First-principles data

At the DFT-HSE06 level, As substituting for Cu (AsCu) in Cu2ZnSiSe4 (copper zinc silicon selenide) (space group Pmn21) (1 out of 8) shows a calculated widest gap near the Fermi level of 1.446 eV and a calculated gap between filled and empty levels of 1.446 eV. In experiments on undoped Cu2ZnSiSe4 (orthorhombic, wurtzite-derived, Pmn21), the band gap is 2.2 eV. According to DFT-PBEsol, Bi substituting for Ge (BiGe) in GeSi6C (space group Amm2) (1 out of 4) has a density of states within about 0.4 eV of the Fermi level of 0.167 states/eV per atom. According to rVV10, Ga substituting for Sb (GaSb) (next to 6 Se) in Sb2Se2Te (space group R3m) (1 out of 14) has a substitution energy of -0.03 eV. According to vdW-DF-C09, Al2GaCuIr2Ti3(010) (space group Amm2) (18.6 Å thick film) (remark: doubtful: it includes the strain energy of another functional's geometry) has a surface energy of 2.85 J/m².